Formula, Space group, Method, Atomic volume [Å^3/atom]
SrLuPt2Ga2, P-3m1, GGA-PBEsol, 20.9